Computed values

Compound	Symmetry	System	Functional	Calculated minimum direct band gap [eV]
orthorhombic strontium selenogallate (SrGa<sub>2</sub>Se<sub>4</sub>)	Cccm	+2.4% (010) biaxial strain, out-of-plane dimension fixed	HSE06@PBE	2.916
rhombohedral PdZnPb<sub>2</sub>O<sub>6</sub>	R3	-	PBE	0.404